First-principles data

1. zincite (OZn), neutral H interstitial defect (H_{i}), 36-atom cell, Zn-rich: GGA-PBE (remark: doubtful: it includes the strain energy of another functional's geometry) defect formation energy 1.4 eV
2. monoclinic AlAsGa2P2 (Cm), neutral Ga vacancy (V_{Ga}) (next to 2 As and 2 P), 36-atom cell, from the pure elements: PET-OMAD-S+D3(BJ) (machine-learned potential) defect formation energy 3.8 eV
3. hexagonal AuGeLa (P63mc), neutral Ge vacancy (V_{Ge}), 24-atom cell, from the pure elements: GGA-PBE defect formation energy 2.0 eV
4. tetragonal Ca3Hg2Sn2Sr (P-4m2), neutral Sr on the Ca site (Sr_{Ca}) (site 2 of 3), 32-atom cell, from the pure elements: GGA-PBEsol (remark: doubtful: it includes the strain energy of another functional's geometry) defect formation energy -0.1 eV
5. monoclinic Pt3S2Se6Ta (Pm), neutral Pt vacancy (V_{Pt}) (next to 2 S and 4 Se), 36-atom cell, from the pure elements: PBE+rVV10L (remark: doubtful: it includes the strain energy of another functional's geometry) defect formation energy 2.7 eV
6. Ge11Si3 (P1), neutral Ge vacancy (site 1 of 11), 42-atom cell, Si-rich: SevenNet-l3i5 (machine-learned potential) defect formation energy 2.1 eV
7. cubic BaPtSi (P213), neutral Pt vacancy (V_{Pt}), 24-atom cell, from the pure elements: PET-OMAD-S (machine-learned potential) defect formation energy 2.8 eV
8. cubic MgO4Zn3 (P-43m), neutral Mg on the Zn site (Mg_{Zn}), 32-atom cell, from the pure elements: GGA-PBE defect formation energy -2.4 eV
9. orthorhombic GeSi11 (Pmm2), neutral Si vacancy (V_{Si}) (site 6 of 7), 24-atom cell, Ge-rich: PET-OMat-S (machine-learned potential) defect formation energy 3.6 eV
10. triclinic Pt5S4Se6 (P1), neutral Pt vacancy (V_{Pt}) (site 2 of 5), 30-atom cell, from the pure elements: optB88-vdW (remark: doubtful: it includes the strain energy of another functional's geometry) defect formation energy 2.6 eV
11. tetragonal CoNiSi4 (P4/mmm), neutral Ni vacancy (V_{Ni}), 24-atom cell, from the pure elements: PET-OMat-S (machine-learned potential) defect formation energy 2.7 eV
12. tetragonal O2Zr (P42/nmc), neutral Zr vacancy (V_{Zr}), 24-atom cell, Zr-rich: GGA-PBEsol defect formation energy 16.5 eV
13. orthorhombic CrN5Zr4 (Immm), neutral Zr vacancy (V_{Zr}) (site 2 of 2), 30-atom cell, from the pure elements: GGA-PBEsol defect formation energy 4.1 eV
14. monoclinic Ba2LaO6Ta (C2/m), neutral Ta self-interstitial (Ta_{i}), 30-atom cell, from the pure elements: GGA-PBE (remark: doubtful: it includes the strain energy of another functional's geometry) defect formation energy 7.6 eV
15. monoclinic HfS2Se2Ta (Pm), neutral S vacancy (V_{S}) (next to 2 Hf and 1 Ta), 24-atom cell, from the pure elements: PET-OMat-S (machine-learned potential) (remark: doubtful: it includes the strain energy of another functional's geometry) defect formation energy 3.4 eV
16. monoclinic HfO2, neutral O vacancy (V_{O}) (4-fold site), 24-atom cell, O-rich: SevenNet-l3i5 (machine-learned potential) defect formation energy 7.1 eV